DFT results

According to DFT (LDA), rhombohedral Ta2W5 (0001) [R-3m, No. 166] (film thickness 19.3 Å) (remark: doubtful: it includes the strain energy of another functional's geometry) has a surface energy γ of 3.81 J m⁻².
At the DFT (r2SCAN) level, Zn incorporated on the vanadium sublattice in A15 V3Co (1 in every 24 substituted) shows a length of lattice vector a of 4.616 Å, a mean dopant-site bond length (CN = 14) of 2.688 Å and a relative variation of the volume per atom of -0.009 %.
At the DFT (PBEsol) level, Pt incorporated on the Pd sublattice in cubic Ti6PdIn [Pm-3, No. 200] (1 in every 4 substituted) shows a N(E) within ~0.4 eV of E_F of 1.262 states/eV per atom.
At the DFT (r2SCAN) level, Sn incorporated on the Ga sublattice in MAX-phase Ta2GaC (1 in every 8 substituted) shows a ΔE_sub of 0.85 eV.
At the hybrid DFT (HSE06) level, orthorhombic Ti2V2GaS8 [Imm2, No. 44] (remark: doubtful: the run may have ended in a false, metastable or unconverged electronic or spin state) shows a maximum site-projected spin moment of 0.425 μB.
According to PET-OMat-S (machine-learned potential), the (100) surface of PrRu2P2 [I4/mmm] (8.1 Å film) has a surface energy γ of 1.50 J m⁻².
According to DFT (PBEsol), cubic In2Ge (110) [Fm-3m, No. 225] (film thickness 7.2 Å) (remark: doubtful) has a N(E) within ~0.2 eV of E_F of 0.554 states/eV per atom.
At the DFT (LDA) level, Ni incorporated on the Al sublattice in orthorhombic YGa4Al [Pmma, No. 51] (1 in every 4 substituted) shows a N(E) within ~0.4 eV of E_F of 0.399 states/eV per atom.
According to DFT (LDA), Sb substituting for Sn in GeSi2C2Sn [P63mc] (1 in 8) (remark: doubtful: it includes the strain energy of another functional's geometry) has a ΔE_sub of 2.00 eV.
At the HISS level, HfZr4Zn3 [P4/mmm] (remark: doubtful: it relaxed to a cell whose proportions differ from the given one's by over 8%) shows a N(E) within ~0.4 eV of E_F of 0.534 states/eV per atom.
At the r2SCAN+SOC level, hexagonal Y3AuAl3Si2 (10-10) [P-62m, No. 189] (film thickness 12.0 Å) shows a surface energy γ of 1.11 J m⁻².
According to PBEsol+DMFT, Ag incorporated on the Ni sublattice in delta-Al3Ni2 (1 in every 12 substituted) has a long-time d-shell moment in the paramagnet (maximum over sites) of 0.025 μB and a largest instantaneous d-shell magnetic moment of 0.941 μB.